{"formula": "aqueous [In(C7H5O2)(H2O)5]²⁺", "case": "octahedral, singlet, ligand bound by 1 carboxyl O; ligand, in any protonation state: benzoate", "xc": "B3LYP-D4/C-PCM with no outer waters", "r(O–H) for the most positive H [Å]": 0.974, "zero-point vibrational energy [kJ/mol]": 600.2, "coordination number of the In center": 6}
{"formula": "Ru(CH3N5)(OH)(H2O)4²⁺ (aq)", "case": "octahedral, doublet, ligand bound by 1 ring N, protonated at ring N; ligand, in any protonation state: 5-aminotetrazolate", "xc": "B3LYP-D4/C-PCM with no outer waters", "r(O–H) for the most positive H [Å]": 0.974, "zero-point vibrational energy [kJ/mol]": 478.7, "coordination number of the Ru center": 6}
{"formula": "Mn(NH3)(OH)(H2O)4²⁺ (aq)", "case": "octahedron, 2S+1 = 5", "xc": "B3LYP-D4/C-PCM with no outer waters", "r(O–H) for the most positive H [Å]": 0.974, "zero-point vibrational energy [kJ/mol]": 394.7, "coordination number of the Mn center": 6}
{"formula": "aqueous [Sn(NH3)3(H2O)2]²⁺", "case": "roughly square pyramidal, singlet", "xc": "B3LYP-D4/C-PCM with no outer waters", "r(O–H) for the most positive H [Å]": 0.970, "zero-point vibrational energy [kJ/mol]": 421.8, "coordination number of the Sn center": 5}
{"formula": "[Pd(OH)4(H2O)2] in water", "case": "oct., spin mult. 1", "xc": "B3LYP-D4/C-PCM with no outer waters", "r(O–H) for the most positive H [Å]": 0.974, "zero-point vibrational energy [kJ/mol]": 273.0, "coordination number of the Pd center": 6}
{"formula": "aqueous [InF(H2O)5]²⁺", "case": "octahedral, singlet", "xc": "B3LYP-D4/C-PCM with no outer waters", "r(O–H) for the most positive H [Å]": 0.974, "zero-point vibrational energy [kJ/mol]": 327.0, "coordination number of the In center": 6}
{"formula": "Co(CH5N)(H2O)5²⁺ (aq)", "case": "octahedral, quartet, ligand bound by 1 amine N; ligand, in any protonation state: methylamine", "xc": "B3LYP-D4/C-PCM with no outer waters", "r(O–H) for the most positive H [Å]": 0.971, "zero-point vibrational energy [kJ/mol]": 497.9, "coordination number of the Co center": 6}
{"formula": "[CrCl3(H2O)3] in water", "case": "quartet state, octahedral geometry", "xc": "B3LYP-D4/C-PCM with no outer waters", "r(O–H) for the most positive H [Å]": 0.973, "zero-point vibrational energy [kJ/mol]": 205.5, "coordination number of the Cr center": 6}